Crystal & Functional & Remark & Result \\
\hline
amorphous Al-Si-Zr-B-O-N (cation ratio Al:Si:Zr:B = 33:24:22:21, N/(N+O) = 0.45) & DFT-r2SCAN & a learned potential made the glass & static dielectric constant 11.6 \\
amorphous Ge–Te–Se (35 at.% Ge, 17 at.% Te and 48 at.% Se) & DFT-r2SCAN & a learned potential made the glass & static dielectric constant 13.2 \\
amorphous Ta44Si29Al21Ti6 oxide & DFT-r2SCAN & a learned potential made the glass & static dielectric constant 9.90 \\
amorphous Al67Zr27Nb6 oxide & r²SCAN with HSE06's shift & a learned potential made the glass & calculated Tauc gap 4.73 eV; refractive index at 633 nm 1.894 \\
amorphous Si52B48 oxide & r²SCAN with HSE06's shift & a learned potential made the glass & calculated Tauc gap 8.29 eV; refractive index at 633 nm 1.463 \\
amorphous In61Zn24W15 oxide & r²SCAN+rVV10 & a learned potential made the glass & density 6.823 g/cm³; Young's modulus 95.9 GPa; mean coordination of the cations 5.36; mean bond length 2.085 Å; formation energy -1.85 eV/atom \\
amorphous InGaZnZrO$_{x}$ (In:Ga:Zn:Zr = 46:28:20:6) & DFT-r2SCAN & a learned potential made the glass & static dielectric constant 15.1 \\
amorphous Ge–As–Se (7 at.% Ge, 25 at.% As and 68 at.% Se) & r²SCAN with HSE06's shift & a learned potential made the glass; this method failed a lab check: Tauc gap, between like materials & calculated Tauc gap 1.60 eV \\